First-principles data

Li2ThP2 (space group #164), temperature: 600, doping: 21
functional: DFT (r2SCAN)
conductivity mass with 10²¹ electrons per cm³ at 600 K: 0.93 mₑ
complexity factor with 10²¹ electrons per cm³ at 600 K: 4.2
peak power factor with electrons at 600 K for 10 fs along the best axis: 63.6 μW/(cm K²)
conductivity mass with 10²¹ holes per cm³ at 600 K: 1.40 mₑ
complexity factor with 10²¹ holes per cm³ at 600 K: 6.3
peak power factor with holes at 600 K for 10 fs along the best axis: 88.2 μW/(cm K²)

Tl3NbSe4 (space group #217), temperature: 600, doping: 21
functional: DFT (r2SCAN)
conductivity mass with 10²¹ electrons per cm³ at 600 K: 2.08 mₑ
complexity factor with 10²¹ electrons per cm³ at 600 K: 3.7
peak power factor with electrons at 600 K for 10 fs along the best axis: 56.5 μW/(cm K²)
conductivity mass with 10²¹ holes per cm³ at 600 K: 0.96 mₑ
complexity factor with 10²¹ holes per cm³ at 600 K: 4.3
peak power factor with holes at 600 K for 10 fs along the best axis: 53.7 μW/(cm K²)

HfS3 (space group P21/m), temperature: 600, doping: 21
functional: DFT (r2SCAN)
conductivity mass with 10²¹ electrons per cm³ at 600 K: 0.72 mₑ
complexity factor with 10²¹ electrons per cm³ at 600 K: 3.2
peak power factor with electrons at 600 K for 10 fs along the best axis: 82.0 μW/(cm K²)
conductivity mass with 10²¹ holes per cm³ at 600 K: 1.58 mₑ
complexity factor with 10²¹ holes per cm³ at 600 K: 2.3
peak power factor with holes at 600 K for 10 fs along the best axis: 85.0 μW/(cm K²)

Sc3C2Cl (space group #164), temperature: 600, doping: 21
functional: DFT (r2SCAN)
conductivity mass with 10²¹ electrons per cm³ at 600 K: 0.73 mₑ
complexity factor with 10²¹ electrons per cm³ at 600 K: 2.9
peak power factor with electrons at 600 K for 10 fs along the best axis: 47.4 μW/(cm K²)
conductivity mass with 10²¹ holes per cm³ at 600 K: 1.40 mₑ
complexity factor with 10²¹ holes per cm³ at 600 K: 6.5
peak power factor with holes at 600 K for 10 fs along the best axis: 116.5 μW/(cm K²)